Simulation summary

crystal	space group	case	method	result
Sr2O5I	C2	(100)-oriented surface, slab thickness = 9.1 Å	DFT-PBEsol	surface energy γ 0.93 J m⁻²
Sn5ZnMg2O8	Pmm2	-	DFT-HSE06	calculated largest energy gap near the Fermi level 1.683 eV; calculated energy gap between occupied and unoccupied states 1.683 eV
Mo2W3Si10	I4/mmm	Sb-on-Si substitution (site 2 of 5), with 5% antimony	DFT-HSE06	DOS within ~0.4 eV of EF 0.119 states/eV per atom
Ti6C2N	P42/mnm	-	DFT (LDA)	DOS within ~0.4 eV of EF 0.631 states/eV per atom
MgScS2	R-3m	(10-10) surface, 10.4 Å film	DFT-HSE06	work function Φ 3.95 eV
Ag3Y2Ba	-	slab cut parallel to the (110) plane, with a thickness of about 8 Å, orientation given in the ordered crystal's own axes	DFT-PBEsol	unit-cell parameter a 5.238 angstrom; b-axis length 11.16 angstrom; mean nearest-neighbour distance 3.034 angstrom; thickness between the outermost atoms 6.022 angstrom
AlCo2Si	Fm-3m	(110)-oriented surface, slab thickness = 7.9 Å	DFT (LDA)	calculated band gap Eg 0.00 eV
TiNbVIr	-	(110) film, about 13 Å thick, with Co for the outermost Ir	DFT-PBEsol	work function Φ 4.37 eV